Simulation summary

Within r2SCAN meta-GGA, rhombohedral Zr3Ag2Al7 (space group R-3m, #166) is found to have a Zr 4d projected DOS at the Fermi level (states/eV per Zr atom) of 0.82, an Ag 4d projected DOS at the Fermi level (states/eV per Ag atom) of 0.056 and an Al 3p projected DOS at the Fermi level (states/eV per Al atom) of 0.095.
Within r2SCAN+rVV10, rhombohedral Rb4Ce3BiS8 (space group R-3m, #166) is found to have an energy separation to the next valence band of the same spin of 0.00 eV and a separation of the valence-band edges of the two spin channels of 0.03 eV.
monoclinic CuGa5 (space group P2_1/m, #11) was studied in r2SCAN meta-GGA, where its real permittivity ε′ at 633 nm equals -13 and its imaginary permittivity ε″ at 633 nm equals 34.
orthorhombic Ca3CuAl4 (space group Pmmn, #59) was studied in r2SCAN meta-GGA, where its Ca 3d projected DOS at the Fermi level (states/eV per Ca atom) equals 0.34, its Cu 3d projected DOS at the Fermi level (states/eV per Cu atom) equals 0.12 and its Al 3p projected DOS at the Fermi level (states/eV per Al atom) equals 0.51.
Within r2SCAN+U, cubic Ba2CaFeO6 (space group Fm-3m, #225) is found to have a real permittivity ε′ at 633 nm of 6.5 and an imaginary permittivity ε″ at 633 nm of 0.05.
Cu3SnP7 (space group P21/m) was studied in r2SCAN meta-GGA, where its calculated direct band gap equals 0.76 eV and its calculated E_g (with SOC) equals 0.69 eV.
Within r2SCAN+rVV10 shifted to the HSE06 gap, orthorhombic Cs2TlSb (space group Imm2, #44) is found to have a refractive index along the a axis at 589 nm of 2.95, an index of refraction along b at a wavelength of 589 nm of 2.05 and an index of refraction along c at a wavelength of 589 nm of 2.75.
monoclinic TlSeO2F (space group P2_1/m, #11) was studied in r2SCAN+rVV10, where its effective mass of holes at an angle of 4° to [10−1] equals 1.1 m0, its m_h* (∥ b) equals 2.5 m0 and its m_h at 23° to the (100) plane normal equals 2.9 m0.